First-principles data

With r²SCAN+rVV10, we obtain for the (100) surface of tetragonal BaIrNiAs₂ in I4̄m2, #119 (6.0 Å slab) a work function of 3.48 eV.
With DFT-LDA, we obtain for the (001) surface of orthorhombic NbCo in Pnma, #62 (10.0 Å slab) (remark: doubtful: it includes the strain energy of another functional's geometry) a surface energy of 2.87 J/m2.